First-principles data

With r2SCAN+rVV10, we obtain for a 2D slab of GeBi2S4 (space group R-3m) (1 layer) an electron band mass of 0.17 m0.
With HSE, we obtain for HgScRbBr6 (space group P312) an electron band mass of 0.70 m0.
With r2SCAN+D3(BJ), we obtain for W2S2TeSe (space group Imm2) an electron band mass of 0.40 m0.
Calculations on a 2D slab of GeO (space group Pca2_1) (2 layers) with HSEsol yield an electron band mass of 0.79 m0.
Calculations on CsIBrF (space group I4/mmm) with HISS yield an electron band mass of 0.44 m0.
With DFT-LDA, we obtain for a sheet of InGaSSe (space group P3m1) (1 layer) an electron band mass of 0.19 m0.
Calculations on LaBrI2 (space group P21/m) with HSEsol+SOC yield an electron band mass of 1.05 m0.
With r2SCAN+rVV10, we obtain for AlSc2P3 (space group C222) an electron band mass of 2.08 m0.
With rVV10, we obtain for a 2D slab of ordered W0.2Mo0.8S2 (space group Cm) (1 layer) an electron band mass of 0.46 m0.
With DFT-LDA, we obtain for CoTeBr (space group C2/m) (remark: doubtful: the gap is so narrow that the bands may be inverted) an electron band mass of 0.55 m0.
With r2SCAN+D3(BJ), we obtain for a 2D slab of CdAt2 (space group R-3m) (4 layers) an electron band mass of 0.16 m0.
With GGA-PBEsol, we obtain for K3InF4 (space group R3m) an electron band mass of 0.70 m0.
Calculations on PdRb2BrCl2I (space group Amm2) with r²SCAN yield an electron band mass of 0.75 m0.
With r²SCAN, we obtain for CsGaCl3 (space group P-1) an electron band mass of 0.97 m0.
With r2SCAN+rVV10, we obtain for Mg3Se2S (space group Pm) an electron band mass of 0.23 m0.
Calculations on H3CdSI3 (space group P1) with DFT-LDA yield an electron band mass of 0.27 m0.
Calculations on a 2D slab of WSSe (space group Pmma) (1 layer) with rVV10 yield an electron band mass of 0.39 m0.
Calculations on a 2D slab of PdP2S6 (space group C2) (1 layer) with r2SCAN+D3(BJ) yield an electron band mass of 0.87 m0.
Calculations on a 2D slab of TlBeSbCl6 (space group P3) (1 layer) with HSE yield an electron band mass of 4.68 m0.
With r²SCAN, we obtain for CrAgBaTe3 (space group P2_1/m) (remark: doubtful: the gap is so narrow that the bands may be inverted) an electron band mass of 1.50 m0.
With GGA-PBEsol, we obtain for Sc2Mg3SiO8 (space group Cm) an electron band mass of 0.49 m0.
Calculations on a sheet of NiCl2 (space group P63mc) (3 layers) with DFT-LDA (remark: doubtful) yield an electron band mass of 0.98 m0.
Calculations on CoKRb2H6 (space group Fm-3m) with r2SCAN+rVV10 yield an electron band mass of 0.81 m0.
With DFT-LDA, we obtain for Cs2IBr3F2 (space group I4mm) an electron band mass of 0.40 m0.